1. NaSnP in P6$_3$mc, No. 186: DFT-HSE06 ΔE$_f$ -0.34 eV atom⁻¹
2. Mn$_4$AsTe$_3$ in P-6m2, No. 187: DFT-r2SCAN volumetric mass density 6.19 g/cm3, cohesive energy 3.28 eV atom⁻¹, density of states at the Fermi level 0.29 per eV per atom